First-principles data

1. RuAl (CsCl prototype), Σ3 (112)[1-10] symmetric tilt grain boundary, Co on Al site, substituting on the most open Al site, one solute atom per 0.87 nm²: DFT-r2SCAN (remark: not checked against measurements; the host has moments that may be an artifact) segregation energy E_seg (zero: solute substituting in bulk RuAl, negative: bound) -0.18 eV